DFT results

MnNiTe$_2$O$_8$ (P$\bar{3}$m1) by PBEsol+DMFT -> maximum dynamically screened moment of a d shell in the paramagnetic state 3.013 μ_B, largest instantaneous d-electron local moment 3.223 μ_B
IrCo2Cu2Al (Imm2) by PBEsol+DMFT -> maximum dynamically screened moment of a d shell in the paramagnetic state 0.913 μ_B, largest instantaneous d-electron local moment 1.599 μ_B, QP mass enhancement 2.433
RhAuCu$_4$ (Pmmm) by PBEsol+DMFT -> maximum dynamically screened moment of a d shell in the paramagnetic state 0.203 μ_B, largest instantaneous d-electron local moment 1.152 μ_B, QP mass enhancement 1.188
Mg$_2$NiGa$_3$ (R$\bar{3}$m) by PBEsol+DMFT -> maximum dynamically screened moment of a d shell in the paramagnetic state 0.053 μ_B, largest instantaneous d-electron local moment 0.940 μ_B, QP mass enhancement 1.085
CrGeAl$_2$ (I4/mmm) by PBEsol+DMFT -> maximum dynamically screened moment of a d shell in the paramagnetic state 1.837 μ_B, largest instantaneous d-electron local moment 2.572 μ_B
MgPt$_4$PdSb (P4/mmm), -0.75% biaxial strain in the (001) plane by PBEsol+DMFT -> maximum dynamically screened moment of a d shell in the paramagnetic state 0.017 μ_B, largest instantaneous d-electron local moment 0.656 μ_B, QP mass enhancement 1.006
Ag2CoSiTe4 (I-42m), +0.8% biaxial strain in the (001) plane by PBEsol+DMFT -> maximum dynamically screened moment of a d shell in the paramagnetic state 1.910 μ_B, largest instantaneous d-electron local moment 2.014 μ_B
CoCrRhSe4 (Cm) by PBEsol+DMFT -> maximum dynamically screened moment of a d shell in the paramagnetic state 3.199 μ_B, largest instantaneous d-electron local moment 3.446 μ_B